Relaxed structures from a DFT study of C on O's site next to Zr on Hf's site in HfO2 (P21/c); on the O site with 3 Hf at a mean 2.08 Å

They can include metastable forms, forms that only their symmetry keeps from distorting, and reference structures, such as a clean host or a free molecule. Many lattices were held, and may come from another functional. Learned potentials proposed many of the starting structures, and made any amorphous part.

A supercell with the defect (1 C, 47 Hf, 95 O and 1 Zr atoms, charge +1, net moment 1 μB), relaxed in HSE06:
144
Lattice="-4.2489 10.3633 -5.2169 4.2489 10.3633 5.2169 11.0918 -5.1816 -5.2374" pbc="T T T"
Zr 7.596 5.252 -8.976
O 6.152 6.495 -7.905
O 6.616 3.824 -7.69
O 6.644 9.054 -7.742
O 8.722 6.389 -7.431
O 8.49 0.901 -7.053
O 3.358 6.056 -7.034
O 8.469 11.248 -7.047
Hf 5.067 10.16 -6.765
Hf 5.052 4.963 -6.73
Hf 7.295 2.371 -6.302
Hf 2.189 7.566 -6.313
Hf 7.265 7.621 -6.324
O 9.043 -1.719 -6.024
O 3.886 3.467 -5.997
O 8.962 3.587 -6.023
O -1.212 8.646 -6.015
O 3.911 8.648 -6.022
O 8.99 8.696 -6.03
O 10.924 -3.938 -5.367
O 10.849 1.261 -5.359
O 10.863 6.425 -5.375
O 5.739 1.254 -5.337
O 0.633 6.445 -5.342
O 5.738 6.446 -5.332
O 0.625 11.643 -5.314
O 5.728 11.606 -5.343
O 10.846 11.602 -5.349
O 6.198 3.925 -5.102
O 1.102 9.115 -5.108
O 6.235 9.082 -5.132
O 8.121 6.774 -4.601
O 8.064 1.712 -4.451
O 2.94 6.889 -4.417
O 8.035 12.05 -4.449
O 2.949 12.087 -4.432
Hf 9.76 2.825 -4.158
Hf -0.471 7.977 -4.151
Hf 9.767 7.977 -4.179
Hf 9.715 13.123 -4.16
Hf 9.785 -2.377 -4.139
Hf 4.643 2.798 -4.127
Hf 4.648 7.971 -4.137
Hf 4.662 13.176 -4.141
Hf -0.368 13.216 -4.044
Hf 6.872 0.216 -3.705
Hf 12.009 0.234 -3.715
Hf 1.765 5.399 -3.699
Hf 6.872 5.389 -3.71
Hf 11.982 5.401 -3.723
Hf 1.8 10.582 -3.708
Hf 6.867 10.563 -3.698
Hf 11.98 10.57 -3.716
Hf 6.88 15.764 -3.711
C -2.22 12.139 -3.516
O 8.587 -0.886 -3.425
O 3.448 4.269 -3.361
O 8.565 4.279 -3.393
O 8.562 9.429 -3.405
O -1.663 9.457 -3.399
O 3.495 9.484 -3.418
O 3.488 14.673 -3.413
O 8.593 14.661 -3.416
O 10.425 6.519 -2.756
O 5.301 1.33 -2.719
O 10.413 1.351 -2.747
O 0.203 6.511 -2.732
O 5.297 6.491 -2.72
O 0.29 11.69 -2.709
O 5.316 11.688 -2.73
O 10.414 11.684 -2.74
O 5.316 16.885 -2.738
O 5.787 -1.326 -2.5
O 0.666 3.841 -2.5
O 5.778 3.844 -2.504
O 10.894 3.86 -2.529
O 0.673 9.028 -2.499
O 5.795 9.012 -2.513
O 10.904 9.03 -2.511
O 0.7 14.219 -2.485
O 5.797 14.205 -2.503
O 7.65 6.11 -1.873
O 7.618 0.885 -1.833
O 2.491 6.016 -1.784
O 12.737 6.063 -1.843
O 2.542 11.23 -1.807
O 7.629 11.244 -1.835
O 2.525 16.423 -1.822
O 2.466 0.872 -1.713
Hf -0.822 10.123 -1.562
Hf 4.214 -0.199 -1.507
Hf 4.21 4.939 -1.502
Hf -0.91 4.984 -1.526
Hf 9.334 4.974 -1.544
Hf 4.236 10.144 -1.527
Hf 9.332 10.134 -1.539
Hf 4.236 15.332 -1.536
Hf -0.903 15.352 -1.526
Hf 1.274 2.43 -1.139
Hf 6.447 2.389 -1.091
Hf 11.525 2.375 -1.115
Hf 1.344 7.547 -1.084
Hf 6.443 7.556 -1.093
Hf 11.564 7.559 -1.101
Hf 1.357 12.729 -1.08
Hf 6.439 12.728 -1.085
Hf 1.332 17.905 -1.097
O 8.161 3.481 -0.803
O 13.23 3.465 -0.824
O 3.059 8.632 -0.818
O 8.145 8.669 -0.782
O 3.056 13.833 -0.804
O 3.015 3.386 -0.698
O 10.004 6.446 -0.13
O 4.871 6.453 -0.116
O 4.879 11.62 -0.115
O 0.265 3.916 0.115
O 10.471 3.925 0.098
O 5.406 3.972 0.079
O 0.238 9.103 0.089
O 5.363 9.116 0.112
O 10.474 9.105 0.102
O 0.234 14.269 0.115
O 5.358 14.293 0.114
O 0.179 19.394 0.061
O 2.054 6.942 0.803
O 7.202 6.897 0.778
O 12.334 6.879 0.774
O 2.074 12.081 0.795
O 7.181 12.067 0.812
O 2.069 17.245 0.782
Hf 3.797 7.988 1.072
Hf 8.903 8.004 1.081
Hf 3.783 13.173 1.067
Hf 6.033 5.418 1.517
Hf 6.004 10.572 1.538
O 2.697 4.444 1.773
O 2.612 9.497 1.795
O 7.718 9.499 1.834
O 2.61 14.673 1.814
O 4.465 6.534 2.498
O 4.441 11.711 2.485
O 4.918 9.036 2.711
Hf 3.332 10.126 3.663
